Calculated properties

Calculations on Mg2Sn3Ge3O8 [#6] with DFT-PBEsol (remark: doubtful: the cell and its end members may not have kept one structure) yield an E_mix (ref. MgSn3O4 and MgGe3O4, both P21/m) of 4.471 meV atom⁻¹.